Simulation summary

According to MACE-MPA-0 (machine-learned potential), a Mg3HfNi4(110) slab (space group P4/mmm, no. 123) (film 8.7 angstroms in thickness) has a surface formation energy of 1.25 J m⁻².
At the PET-OMat-S (machine-learned potential) level, an YbNi2Ge2(100) slab (space group I4/mmm, no. 139) (film 6.0 angstroms in thickness) shows a surface formation energy of 1.42 J m⁻².
According to hybrid DFT (HSE06), the (110) surface of Ag2CuAl (space group P4mm) (6.4 Å film) (remark: doubtful: it includes the strain energy of another functional's geometry) has a surface formation energy of 1.05 J m⁻².
According to DFT-PBEsol, a Tl5Br4I(110) slab (space group C2/m, no. 12) (film 8.9 angstroms in thickness) has a surface formation energy of 0.17 J m⁻².
According to DFT (r2SCAN), an AuAgIn(100) slab (space group I4mm, no. 107) (film 10.7 angstroms in thickness) has a surface formation energy of 0.78 J m⁻².
According to DFT (r2SCAN), a ScTi3In3(10-11) slab (space group P6_3/m, no. 176) (film 7.8 angstroms in thickness) has a surface formation energy of 1.45 J m⁻².
At the hybrid DFT (HSE06) level, the (110) surface of TiRuRhZn (space group P4mm) (4.3 Å film) (remark: doubtful: it includes the strain energy of another functional's geometry) shows a surface formation energy of 2.27 J m⁻².
According to hybrid DFT (HSE06), a Cu2AlBS4(100) slab (space group I-4, no. 82) (film 12.7 angstroms in thickness) (remark: doubtful: the cells may differ in a second way, such as a distortion that only some of them made, so their differences needn't come from the stated change) has a surface formation energy of 1.05 J m⁻².